Computed values

When Li7TaO6 in R3 (+1.2% uniaxial strain along [0001]) is calculated with GW (G0W0@PBE), the calculated band gap is 6.7 eV. When LaPdAs in Pnma (on the lattice of YPdAs) is calculated with TPSS, the calculated band gap is 0.0 eV. When InGaAl4P6 in P3m1 is calculated with HLE17, the calculated band gap is 1.8 eV. When Al3P2As in P-4m2, No. 115 (at 2 GPa) is calculated with hybrid DFT (HSE06), the calculated band gap is 2.1 eV. When Cs2K2Cd4AsP3 in Cm is calculated with hybrid DFT (HSE06), the calculated band gap is 0.9 eV. When Mg6SnS8 in Fm-3m, No. 225 is calculated with hybrid DFT (HSE06), the calculated band gap is 2.4 eV. When TaMoC2 in R3m, No. 160 is calculated with hybrid DFT (HSE06), the calculated band gap is 0.0 eV. When Mg2SnS3O in Cm, No. 8 (+1.8% shear strain between [001] and [010]) is calculated with hybrid DFT (HSE06), the calculated band gap is 1.3 eV.